First-principles data

Crystal	System	Method	Remark	Thermochemical threshold at 0 K [eV]
the gas-phase dissociative ionization e⁻ + LaCl2(NEtMe) → LaCl2 + NEtMe⁺ (rearranged) + 2 e⁻	-	B2GP-PLYP-D3(BJ)//ωB97X-D3(BJ)	not checked against measurements	8.97
dissociative attachment process e + AsOBr3 → Br + AsOBr2⁻ in the gas phase	-	ωB97M-V//ωB97X-D3(BJ)	not checked against measurements	-2.14
the gas-phase dissociative ionization e⁻ + OsCl → Os⁺ + Cl + 2 e⁻	-	CCSD(T)//ωB97X-D3(BJ)	not checked against measurements; includes a large, rough spin-orbit shift	11.72
dissociative electron attachment to gas-phase RuBr2(CO) producing RuBr2⁻ and CO	-	r2SCAN-D4//ωB97X-D3(BJ)	not checked against measurements	-0.78
gas-phase dissociative ionization e⁻ + ZnMe(OH) → Zn(OH)⁺ + CH3 + 2 e⁻	-	ωB97M-V//ωB97X-D3(BJ)	not checked against measurements	11.91
the gas-phase dissociative ionization e⁻ + InH(OiPr) → InH + OiPr⁺ (rearranged) + 2 e⁻	-	CCSD(T)//ωB97X-D3(BJ)	not checked against measurements	7.60
gas-phase dissociative ionization e⁻ + AlMe(NEtMe) → Al(NEtMe) + CH3⁺ + 2 e⁻	-	CCSD(T)//ωB97X-D3(BJ)	not checked against measurements	11.44
reaction Ta(SiH3)F4(g) + e⁻ → Ta(SiH3)F3(g) + F⁻(g)	-	r2SCAN-D4//ωB97X-D3(BJ)	not checked against measurements	2.80
gas-phase electron-impact dissociative ionization Cu(allyl) + e⁻ → Cu⁺ + allyl + 2e⁻	-	CCSD(T)//ωB97X-D3(BJ)	not checked against measurements	9.69
the gas-phase dissociative ionization e⁻ + GaCl3(OH2) → GaCl3 + H2O⁺ + 2 e⁻	-	CCSD(T)//ωB97X-D3(BJ)	not checked against measurements	13.34
gas-phase ion-pair formation e⁻ + MgCp(NHMe) → Mg(NHMe)⁺ + Cp⁻ + e⁻	-	B2GP-PLYP-D3(BJ)//ωB97X-D3(BJ)	not checked against measurements	8.75
gas-phase dissociative electron attachment e⁻ + SiH3Me → SiH3 + CH3⁻	-	CCSD(T)//ωB97X-D3(BJ)	not checked against measurements	3.68
the gas-phase dissociative ionization e⁻ + VS → V + S⁺ + 2 e⁻	-	PBE0-D3(BJ)//ωB97X-D3(BJ)	not checked against measurements; a ground state's spin is unsure	15.10
gas-phase dissociative electron attachment e⁻ + SeH(SMe) → SeH + SMe⁻	-	r2SCAN-D4//ωB97X-D3(BJ)	not checked against measurements	0.61
gas-phase dissociative electron attachment e⁻ + CoCp(CO)2 → CoCp(CO)⁻ + CO	-	B2GP-PLYP-D3(BJ)//ωB97X-D3(BJ)	not checked against measurements; the double hybrid and the other functionals disagree	2.22
reaction Sb(NH2)(g) + e⁻ → Sb(g) + NH2⁺(g) + 2e⁻	-	B2GP-PLYP-D3(BJ)//ωB97X-D3(BJ)	not checked against measurements; a ground state's spin is unsure	13.41
gas-phase dissociative ionization e⁻ + Mo(C2Me2)(CO)4 → Mo(C2Me2)(CO)3⁺ + CO + 2 e⁻	C2Me2: 2-butyne	B2GP-PLYP-D3(BJ)//ωB97X-D3(BJ)	not checked against measurements	9.02
appearance of F⁺ from gaseous RuF(CO)2 under electron impact (co-products: Ru(CO)2 + 2 e⁻)	-	B2GP-PLYP-D3(BJ)//ωB97X-D3(BJ)	not checked against measurements	21.94
dissociative electron ionisation of isolated SiCl(NH3) (products: SiCl, NH3⁺, 2 e⁻)	-	r2SCAN-D4//ωB97X-D3(BJ)	not checked against measurements	10.89
gas-phase dissociative ionization e⁻ + 1,4-C6H4F2 → C6H3F2 (SMILES Fc1[c]cc(F)cc1) + H⁺ + 2 e⁻	parent molecule: 1,4-difluorobenzene	CCSD(T)//ωB97X-D3(BJ)	-	18.53
gas-phase dissociative electron attachment e⁻ + Bi(NMe2)2 → Bi(NMe2)⁻ + NMe2	-	ωB97M-V//ωB97X-D3(BJ)	not checked against measurements	0.32
the gas-phase dissociative ionization e⁻ + MnCl3 → MnCl2⁺ + Cl + 2 e⁻	-	PBE0-D3(BJ)//ωB97X-D3(BJ)	not checked against measurements	12.33
the gas-phase dissociative electron attachment e⁻ + CHClI → CHI + Cl⁻	-	r2SCAN-D4//ωB97X-D3(BJ)	not checked against measurements; a ground state's spin is unsure	0.42
gas-phase ion-pair formation e⁻ + Rh(Me-amd)(C2H4)2 → Rh(Me-amd)(C2H4)⁻ + C2H4⁺ + e⁻	Me-amd: N,N'-dimethylacetamidinato	PBE0-D3(BJ)//ωB97X-D3(BJ)	not checked against measurements	11.12
gas-phase dissociative electron attachment e⁻ + Nb(vinyl)F4 → Nb(vinyl)F3 + F⁻	-	PBE0-D3(BJ)//ωB97X-D3(BJ)	not checked against measurements	1.95
the gas-phase dissociative ionization e⁻ + ZnMe(CH2Ph) → ZnMe + CH2Ph⁺ + 2 e⁻	-	B2GP-PLYP-D3(BJ)//ωB97X-D3(BJ)	not checked against measurements	9.73
gas-phase dissociative ionization e⁻ + MoCpCl → MoCp⁺ + Cl + 2 e⁻	-	B2GP-PLYP-D3(BJ)//ωB97X-D3(BJ)	not checked against measurements	11.12
reaction AlF3(C2H4)(g) + e⁻ → AlF2(C2H4)(g) + F⁻(g)	-	r2SCAN-D4//ωB97X-D3(BJ)	not checked against measurements	2.77
gas-phase dissociative ionization e⁻ + Mo(NtBu)(NH2) → Mo(NtBu) + NH2⁺ + 2 e⁻	-	r2SCAN-D4//ωB97X-D3(BJ)	not checked against measurements; a ground state's spin is unsure	15.38
Ti–O bond cleavage on electron attachment to gas-phase TiO giving O⁻ and neutral Ti	-	r2SCAN-D4//ωB97X-D3(BJ)	not checked against measurements; a ground state's spin is unsure	6.17
the gas-phase dissociative ionization e⁻ + InF(OH) → InF + OH⁺ + 2 e⁻	-	PBE0-D3(BJ)//ωB97X-D3(BJ)	not checked against measurements	14.44
gas-phase dissociative ionization e⁻ + Zr(vinyl)Cl3 → Zr(vinyl)Cl2 + Cl⁺ + 2 e⁻	-	PBE0-D3(BJ)//ωB97X-D3(BJ)	not checked against measurements	17.84